1. Ag (silver), (001) surface, t_film = 16.0 Å: DFT-PBE (remark: doubtful: it includes the strain energy of another functional's geometry) surface energy 0.8 J/m^2; vs measured: Ag (Fm-3m): mean surface energy 1.14 J/m² (crystal-vapour)
2. Pt (platinum), (001) surface, t_film = 17.6 Å: PET-OMAD-S (machine-learned potential) surface energy 2.1 J/m^2; vs measured: Pt (Fm-3m): mean surface energy 2.28 J/m² (at the melting point)
3. PrSbTe (P4/nmm), (100) surface, t_film = 4.3 Å: DFT-PBEsol surface energy 0.6 J/m^2
4. Li2Mg (Cmcm), (100) surface, t_film = 4.9 Å: DFT-PBE surface energy 0.5 J/m^2
5. ZrTiO4 (zirconium titanate) (Pmn2_1), (100) surface, t_film = 3.9 Å: DFT-PBEsol surface energy 0.4 J/m^2
6. WMo2 (Fmmm), (001) surface, 6.7 Å film: MACE-MPA-0 (machine-learned potential) surface energy 2.9 J/m^2
7. Cd4S2SeTe (Cm), (010) surface, t_film = 6.4 Å: DFT-PBEsol surface energy 0.3 J/m^2
8. wurtzite GaN (P63mc), (11-20) surface, 8.0 Å film: WC (remark: doubtful: it includes the strain energy of another functional's geometry) surface energy 1.9 J/m^2